Calculated properties

Crystal, Space group, Case, Functional, Remark, Result
hexagonal TaN, "P6̄m2, no. 187", "F interstitial (Fᵢ), ground-state configuration, F adjacent to 3 Ta and 6 N", r²SCAN, "rough, from a coarse k-mesh", relaxation volume ΔV_rel 9.8 Å3
clean NiSi(010) slab (Miller indices referred to the Pnma cell with b shortest), -, "Ru atom (in O3Ru; bonded to 3 O, and to 3 Si and 2 Ni of the surface) of reacted RuO4 (split into O3Ru (on Ni and Si) and O (on Si)), adsorbed at an areal density of 0.89/nm²", r2SCAN ΔSCF on r2SCAN+rVV10 geometries, "not checked against measurements; the thin slab distorts; the surface is metastable, as it has a lower form; other products may be lower; less sure for a transition metal in a compound", "Ru 3d5/2 binding energy shift relative to Ru bonded to 4 O in gas-phase RuO₄, with the work function of the adsorbate-free surface added -10.76 eV; initial-state component of the Ru 3d5/2 XPS chemical shift with respect to Ru coordinated by 4 O in gaseous RuO₄, after addition of the adsorbate-free substrate's work function -6.38 eV; screening contribution ΔE_scr to the Ru 3d5/2 XPS shift from Ru with 4 O nearest neighbours in RuO₄ vapour, after adding the surface's pre-adsorption work function -4.38 eV"
GeBr₄ on clean Cu(111), -, "coverage 1.14 per nm², reacted: split into GeBr2 (on Cu) and 2 × Br (on Cu), 2 Br-Ge bonds opened", r2SCAN+rVV10, this method missed its lab check, reactive adsorption energy from the gas (negative if exothermic) -4.03 eV
bilayer of WSSe (Se-W-S from the bottom) on WSSe (S-W-Se from the bottom) with its upper layer shifted 5/12 of the cell's long diagonal from AbA AbA stacking, -, "sites lettered from the bottom, anions in capitals, AbA BcB is at 1/3", r2SCAN+rVV10, not checked against measurements, total energy minus that of the AbA BcB stacking sequence 7.17 meV per unit cell; interlayer separation measured between the facing planes of atoms 3.387 Å; electrostatic potential offset between vacuum plateaus (top minus bottom) -22.7 mV
clean (110) facet of W, -, "reaction Mo(CO)6 → Mo(CO)5* + CO* at a full inhibitor layer of 1,2,4-triazole (bound by triazole → C2H3N3*; 2.7 per nm²), less one molecule per cell,, 1.48 nm² supercell", optB88-vdW//r2SCAN+rVV10, not checked against measurements; an unconfirmed saddle, "TS energy relative to separated reactants -3.63 eV; Ea from the adsorbed state 0.68 eV; shift of the transition-state energy by the inhibitor, inhibited less uninhibited surface, each at its best site 0.87 eV"
substitutional CH on the Se site in a freestanding 2H-MoSe₂ monolayer, -, -, rev-vdW-DF2, a carrier spreads over the cell; not checked against measurements, "formation energy when neutral (from graphite, H2 gas and solid Se) 2.27 eV"
Hf(OMe)4 adsorbed on β-Si3N4(0001) with 6.0 NH2 and 6.0 NH per nm², -, "adsorbed without dissociation, 0.67/nm²", HSE06-D3//r2SCAN+rVV10, "not checked against measurements; counts from the monomer, though the vapour can be largely dimers", "E_slab+ads − E_slab − E_ads,free -1.26 eV"
Si-terminated NiSi₂(111) surface with one Si atom at 3.0 Å depth replaced by Zn, -, -, rev-vdW-DF2, -, z(Zn) − z(top atoms of clean surface) -3.03 Å; Zn displacement from the ideal lattice site 0.01 Å; Zn–Ni NN distance 2.44 Å; Zn–Si NN distance 2.69 Å; Zn Bader charge 0.33 e; maximum relaxation distance of any host atom 0.13 Å
isolated neutral P–Pd atom pair, -, "spin treatment: unrestricted, state: lowest found", scalar-relativistic r2SCAN, -, number of spin-up minus spin-down electrons with the atoms 1.2 Å apart 3; number of spin-up minus spin-down electrons with the atoms 1.3 Å apart 3; number of spin-up minus spin-down electrons with the atoms 1.4 Å apart 3; number of spin-up minus spin-down electrons with the atoms 1.5 Å apart 3; number of spin-up minus spin-down electrons with the atoms 1.6 Å apart 3; number of spin-up minus spin-down electrons with the atoms 1.8 Å apart 3
Al at the Σ3(112)[11̄0] symmetric tilt GB in fcc Rh, -, "replacing Rh, 2.83 solute atoms per nm²", LAK + Landauer transport, the same calculation in r2SCAN missed its lab check on pure metals' clean boundaries; may not be converged, "excess specific resistance relative to the clean boundary 0.122 fΩ m²; RA product 0.469 fΩ m²; ⟨R⟩, average electron reflection probability 52.2 %; conductance per area from the Landauer formula 1.113 ×10¹⁵ S/m²"
"AlN(101̄0) with Al-NH₂ and N-H surface groups, one on each top Al and N atom", -, "reaction N-AlMe2* + H → N-AlMe* + CH4 (ligand's removal by a hydrogen atom; following N-H* + AlMe3 → N-AlMe2* + CH4; the grafted Al is bonded to one N and one NH2 of the surface), 0.93 nm² surface cell", r2SCAN+rVV10, not checked against measurements, "adsorption energy before reaction, E(adsorbed) − E(separated) -0.28 eV; reaction energy from separated reactants to separated products -1.27 eV; reaction energy from separated reactants to adsorbed products, before desorption -1.43 eV; energy cost of desorbing the gaseous product from the surface 0.17 eV"
scission of surface-bound CCHCHCHCHC into surface-bound CHCHCHC and CHC on Mo(110), -, -, RPBE//rev-vdW-DF2, -, activation energy from the adsorbed reactant 0.58 eV
perovskite polymorph of CaHfO₃, -, "(110) film, +2% biaxial epitaxial strain, Pnma, apc ≤ bpc", GGA-PBEsol, not checked against measurements, lattice parameter a 3.968 Å; cell length b 3.968 Å; c 4.054 Å; V per formula unit 63.75 Å3; average M–X–M angle between connected octahedra 146.2 degrees; maximum deviation of the cell angles from 90° 2.5 degrees
polar Pca2₁ orthorhombic ZrO₂, -, (001) thin film under -3% biaxial strain, r2SCAN+rVV10, -, "cell volume normalised by the number of cation sites 32.57 Å3; average anion off-centering along the polar direction, relative to the fluorite sites 0.315 Å; mean of the two in-plane normal stresses (positive in tension) -15.3 GPa"
isolated neutral Mo–Pb atom pair, -, "spin treatment: unrestricted, state: lowest found", scalar-relativistic CCSD(T), unlike r2SCAN's, number of spin-up minus spin-down electrons with the atoms 1.4 Å apart 0.00
an intermediate of the gas-phase ligand exchange RhCp(CO)2 + AlCl3 → RhCl(CO)2 + AlCpCl2, -, "singlet, with both the old and the new bonds", r2SCAN-D4//ωB97X-D3(BJ), not checked against measurements, enthalpy relative to the separated reactants at 298 K -27.7 kJ/mol